First-principles data

rhombohedral Mg2Pb2SnS5 (R3m), -2.4% uniaxial strain along [0001] by MACE-MPA-0 (machine-learned potential) => E_strain 2.866 meV atom⁻¹, longitudinal stress in uniaxial tension (+) or compression (−) -1.609 GPa